Simulation summary

monoclinic Ag$_{3}$S$_{2}$Br$_{2}$ (space group C2/m, No. 12) was studied in r2SCAN, where its interband ε$_{2}$ at 3 eV equals 1.5 and its interband ε$_{2}$ at 5 eV equals 5.4.
Within r2SCAN, orthorhombic CuCo$_{2}$La$_{2}$ (space group Immm, No. 71) is found to have a minimum Co–Co interatomic distance of 2.38 Å, a first-neighbor distance r(Co–Cu) of 2.59 Å and a first-neighbor distance r(La–Cu) of 2.95 Å.